{"formula": "β-Si3N4(0001) with 6.0 NH2 and 6.0 NH per nm²", "case": "reaction N-TaCl4* + NH3 → N-TaCl3(NH2)* + HCl (co-reactant's ligand exchange; following N-H* + TaCl5 → N-TaCl4* + HCl; the grafted Ta is bonded to one N of the surface; one surface proton has also moved), 1.50 nm² cell", "xc": "HSE06-D3(BJ)//r2SCAN+rVV10", "remark": "not checked against measurements; other bonds change too", "energy of the separated products relative to the separated reactants [eV]": 0.96, "reaction energy to the adsorbed product state, referenced to the separated reactants, before desorption [eV]": 0.03, "ΔE_des of the gaseous product [eV]": 0.93}
{"formula": "Si₀.₅Ge₀.₅(100)-(2×1):Cl surface (one Cl on each dimer atom) with 19.6 O per nm² then adsorbed", "case": "removal of one surface atom as SiO(g), 1.23 nm² cell", "xc": "r2SCAN+rVV10", "remark": "not checked against measurements; a rebuilt layer, which a real surface needn't reach; an upper bound; one random arrangement of the alloy", "energy cost of removal at the easiest site found, with any ligands abstracted from the surface [eV]": 6.38}